At the r2SCAN meta-GGA level, a neutral I interstitial in CsCl-type TlI (Pm-3m) (32-atom cell) (remark: doubtful) shows a net magnetic moment of the simulation cell (spin only) of 1.001 μ_B and a largest atomic spin magnetic moment of 0.254 μ_B.
According to GGA-PBEsol, a substitutional P impurity at the C site in Al2CO (P-6m2) (site fraction 1/8) (remark: doubtful: the cell isn't fully relaxed) has a net magnetic moment of the simulation cell (spin only) of 0.710 μ_B and a largest atomic spin magnetic moment of 0.046 μ_B.
According to GGA-PBEsol, a neutral vanadium-on-Co antisite defect in CoVSi (I-4m2) ((001) biaxial strain ε = -1% (indexed on the ordered crystal's axes), 24 atoms per cell) (remark: doubtful: the moment doesn't fit the electron count, so bands are partly filled on this k-mesh) has a net magnetic moment of the simulation cell (spin only) of 3.348 μ_B and a largest atomic spin magnetic moment of 0.881 μ_B.
At the PBEsol+D3(BJ) level, a neutral Si vacancy defect in jadeite (AlNaSi2O6) (40-site supercell) shows a net magnetic moment of the simulation cell (spin only) of 4 μ_B and a largest atomic spin magnetic moment of 1.139 μ_B.
At the revPBE+D3(BJ) level, a substitutional B impurity at the Si site in alpha-cristobalite SiO2 (site fraction 1/8) shows a net magnetic moment of the simulation cell (spin only) of 1 μ_B and a largest atomic spin magnetic moment of 0.199 μ_B.
According to GGA-PBEsol, Cu substituting for Mn in rutile MnF2 (P42/mnm) (1 in 8) has a net magnetic moment of the simulation cell (spin only) of 3.999 μ_B and a largest atomic spin magnetic moment of 4.512 μ_B.
At the revTPSS level, a neutral H interstitial defect in Zn2Mg5O7 (C2/m) (42-site supercell) (remark: doubtful) shows a net magnetic moment of the simulation cell (spin only) of 0.323 μ_B and a largest atomic spin magnetic moment of 0.034 μ_B.
According to GGA-PBEsol, a substitutional Sc impurity at the Zr site in ZrSiC2 (P6_3mc) (25% Sc substitution) (remark: doubtful) has a net magnetic moment of the simulation cell (spin only) of 0.389 μ_B and a largest atomic spin magnetic moment of 0.156 μ_B.
At the r2SCAN meta-GGA level, a neutral Te-on-As antisite defect in a sheet of As2Te3 (30-site supercell) shows a net magnetic moment of the simulation cell (spin only) of 1 μ_B and a largest atomic spin magnetic moment of 0.291 μ_B.
At the r2SCAN+rVV10 level, a neutral Pb-on-P antisite defect in CdPbPF (P4/nmm) (32-site supercell) (remark: doubtful) shows a net magnetic moment of the simulation cell (spin only) of 0.333 μ_B and a largest atomic spin magnetic moment of 0.060 μ_B.
At the r2SCAN meta-GGA level, a neutral As vacancy defect (next to 1 Al and 3 In) in ordered In0.6Ga0.2Al0.2As (Cm) (30-site supercell) (remark: doubtful) shows a net magnetic moment of the simulation cell (spin only) of 0.111 μ_B and a largest atomic spin magnetic moment of 0.017 μ_B.
According to revPBE+D3(BJ), a neutral As vacancy defect in K2GeAs2 (Ibam) (30-site supercell) has a net magnetic moment of the simulation cell (spin only) of 1.001 μ_B and a largest atomic spin magnetic moment of 0.115 μ_B.